DD-PBE0 on HSE06 geometries gives F on O's site next to Lu on Hf's site in monoclinic HfO2 (P21/c) (charge +1, spin 1/2, on the O site with 3 Hf at a mean 2.08 Å, about C1 symmetry, nucleus: Hf with 7 O at 2.04 to 2.24 Å, 2.15 Å from the atom with the most spin) (remark: the isotropic part lacks core polarization) a Hf-177 isotropic HFCC of -16.4 MHz and a ¹⁷⁷Hf dipolar HFC A_dip (A∥ = A_iso + 2A_dip) of -0.71 MHz.